Task: estimate the RPBE//rev-vdW-DF2 result for the surface reaction CH<sub>3</sub>OH_ads → CH<sub>3</sub>O_ads + H_ads on Ru(0001) with 5.9 × 10¹⁴ cm⁻² of preadsorbed CH<sub>3</sub> (1.02 nm² cell) (remark: any barrier to entering the layer is left out).
Answer: transition-state energy relative to the gas-phase reactant 0.79 eV

Task: estimate the RPBE//rev-vdW-DF2 result for Mo((CH<sub>3</sub>)<sub>3</sub>CN)2(N(CH<sub>3</sub>)<sub>2</sub>)2* → Mo((CH<sub>3</sub>)<sub>3</sub>CN)(N(CH<sub>3</sub>)<sub>2</sub>)2* + (CH<sub>3</sub>)<sub>3</sub>CN* on Mo(321) with 5.4 CO/nm² preadsorbed (1.67 nm² cell) (remark: the barrier may be far too high, as the path may not begin at the reactant's lowest pose; the layer rearranges into a higher form than its reference, and a lower one may exist).
Answer: transition-state energy relative to the gas-phase reactant 2.42 eV

Task: estimate the rev-vdW-DF2 result for CH<sub>3</sub>CH<sub>2</sub>I(ads) → CH<sub>3</sub>CHI(ads) + H(ads) on Ir(111) with 1.9 nm⁻² of preadsorbed hexafluoroacetylacetonate (1.61 nm² cell, hfac: hexafluoroacetylacetonate) (remark: this method missed its lab check on clean surfaces' barriers; any barrier to entering the layer is left out).
Answer: transition-state energy relative to the gas-phase reactant -0.48 eV